First-principles data

Within PBEsol, migration of aluminum in the plane of the coincidence interface between Rh(111) and the Ti-terminated (111) face of TiN (coincidence-site match of 16:13 surface cells, θ = 13.9°, TiN strain -0.4%, -0.4%) (remark: the same calculation in r2SCAN missed its lab check; an idealized interface; metastable, as the host can rebuild around the defect) is found to have a ΔE(Al_Rh–V_Rh) vs. the lowest-energy Al configuration there of 1.49 eV.